Calculated properties

triclinic CuCo2Mn3O8 (P-1); r²SCAN; E_form: -1.6 eV per atom
trigonal KAlTiO4 (P31c); r²SCAN; E_form: -3.0 eV per atom
Th3CoNi2In3 (P-62m), no spin; r²SCAN; E_form: -0.4 eV per atom
rhombohedral La3Pt2 (R-3); r²SCAN; E_form: -1.1 eV per atom